OsCp2 adsorbed on hydroxylated α-Al2O3(0001), with 15.3 bridging OH per nm², not dissociated, surface concentration 0.73E14 cm-2 by HSE06-D3//r²SCAN+rVV10 (remark: not checked against measurements) => energy of adsorption, negative when adsorption is favorable -0.96 eV
α-cristobalite SiO2(101) (4.9 single silanols per nm²) with adsorbed SnCl2, not dissociated, surface concentration 0.61E14 cm-2 by RPBE-D3//r²SCAN+rVV10 (remark: the same calculation in r2SCAN+rVV10 missed its lab check) => energy of adsorption, negative when adsorption is favorable -0.83 eV
SiMe3Cl adsorbed on Si(111), with one H on each top Si atom, not dissociated, surface concentration 0.87E14 cm-2 by RPA+rSE@PBEsol//r²SCAN+rVV10 (remark: not checked against measurements) => energy of adsorption, negative when adsorption is favorable -0.27 eV
WCl6 adsorbed on hydroxylated monoclinic HfO2(-111), with 2.3 terminal OH and 2.3 bridging OH per nm², coverage 0.76 per nm², intact by HSE06-D3//r²SCAN+rVV10 (remark: not checked against measurements; at best metastable, as a reacted form is lower in r2SCAN+rVV10; a bond of the surface opens) => energy of adsorption, negative when adsorption is favorable -1.90 eV
MoCl5 adsorbed on Cl-precovered Mo(110) with 5.3 Cl atoms per nm², cell cross-section 1.12 nm^2 by r²SCAN+rVV10//rev-vdW-DF2 (remark: the same calculation in rev-vdW-DF2 missed its lab check on clean surfaces; the layer rearranges into a higher form than its reference, and a lower one may exist; it may split as it lands) => Ead (negative = bound) -5.12 eV